DFT results

formula & system & theory & remark & segregation energy from the eighth atomic layer to the top atomic layer (negative if favourable) [eV] & segregation energy from the eighth atomic layer to the second atomic layer (negative if favourable) [eV] & segregation energy from the eighth atomic layer to the third atomic layer (negative if favourable) [eV] & segregation energy from the eighth atomic layer to the fourth atomic layer (negative if favourable) [eV] \\
\hline
hydrogen-terminated Ge(111) surface & neutral C atom on Ge's site, 1.25 nm² cell & RPBE//r²SCAN+rVV10 & r2SCAN+rVV10 missed its lab check & -1.32 & -0.51 & -0.26 & -0.05 \\